First-principles data

At the HISS level, the (100) surface plane of K2AgVSe4 (Fddd) (5.9 Å thick layer) shows a net spin moment of 0.12 μB per atom. At the r2SCAN+SOC level, the (11-20) surface plane of Ti3MoC3N (R3m) (7.6 Å thick layer) shows an E_vac − E_F of 3.73 eV. According to SevenNet-0+D3(BJ) (machine-learned potential), AsTe (C2/m) has a cell volume per atom of 25.9 Å³ per atom. According to MS1, Fe4InAl3 (Pmmm) (remark: doubtful: the cells may be in different spin or electronic states, so their differences needn't come from the stated change) has a net spin moment of 0.43 μB per atom. According to HSE, AgSnSiSe4 (C2) has a theoretical bandgap of 0.00 eV. According to PET-OMat-S (machine-learned potential), Ag(Zn) in Sc4Co3Zn (P4/mmm) (site fraction 1/4) has an energy of substitution of 0.07 eV. At the r²SCAN level, Pb2InGa3O8 (R-3m) shows an average electron effective mass of 0.87 m_e. According to SevenNet-0 (machine-learned potential), Re(Cu) in Ba2CuO3 (Immm) (site fraction 1/5) has an energy of substitution of -0.80 eV. At the r2SCAN+SOC level, the (010) surface of α-OsP4 (P21/c) (4.7 Å film) (remark: doubtful: it includes the strain energy of another functional's geometry) shows a surface energy γ of 1.55 J/m². At the r²SCAN level, the (010) surface plane of SnBiSe3 (P2_1/m) (4.0 Å thick layer) (remark: doubtful: the gap is so narrow that the bands may be crossed or inverted) shows a theoretical E_g^dir of 0.116 eV. At the r²SCAN level, the (11-20) surface of Pd2Cu7 (P-31m) (4.5 Å film) shows a surface energy γ of 1.71 J/m². At the optB88-vdW level, LiBaP (P-6m2) shows a theoretical largest energy gap near the Fermi level of 0.736 eV and a theoretical gap between the highest occupied and lowest unoccupied levels of 0.736 eV. At the r2SCAN+SOC level, Ta5W3 (P4/mmm) shows an electronic DOS in a window of about ±0.2 eV centered on the Fermi energy of 0.888 states/eV per atom. At the HSE level, La2YScO6 (P-6m2) shows a formation enthalpy of -3.40 eV atom⁻¹. At the r²SCAN level, Bi(Sb) (10-fold site) in Ni5Sb2 (P-1) (site fraction 1/8) shows an electronic DOS in a window of about ±0.4 eV centered on the Fermi energy of 0.736 states/eV per atom. According to GGA-PBEsol, neutral Vac(Cl) in GdH2O2Cl (P2_1/m) (supercell of 24 atoms) has a theoretical largest energy gap near the Fermi level of 3.452 eV and a theoretical gap between the highest occupied and lowest unoccupied levels of 0.033 eV. At the r²SCAN level, the (001) surface plane of HfNb2Sb (Cmcm) (5.3 Å thick layer) shows a mean nearest-neighbour distance of 2.781 Å, a distance between the top and bottom atomic planes of the slab of 4.303 Å and a shortest interatomic distance d_min of 2.710 Å. At the r2SCAN+rVV10 level, niobium(IV) sulfide (P-6m2) (remark: doubtful: it includes the strain energy of another functional's geometry) shows a formation enthalpy of -1.28 eV atom⁻¹. Experimentally, NbS2 (phase not stated) has a formation enthalpy of -1.23 eV/atom (298.15 K). According to GGA-PBEsol, the (100) surface plane of zinc diarsenide (P4_32_12) (8.0 Å thick layer) has a surface energy γ of 0.77 J/m². According to r2SCAN+SOC, Nb4VIr5 (P4/mmm) (remark: doubtful: it includes the strain energy of another functional's geometry) has a formation enthalpy of -0.58 eV atom⁻¹. At the r²SCAN level, Ir6Zn3AlGa2 (Cmmm) shows a polycrystalline transverse sound velocity of 2.696 km s⁻¹ and a Debye temperature (elastic) of 375.9 K. According to HSE, the (11-20) surface of BaAgZn2 (R-3m) (9.0 Å film) has an E_vac − E_F of 2.85 eV. According to GGA-PBEsol, PdCuIn4 (P4/mmm) has an incompressibility of 80 GPa. At the PET-OMAD-S (machine-learned potential) level, SrLa2Al2Ge4 (Cm) shows an incompressibility of 63 GPa.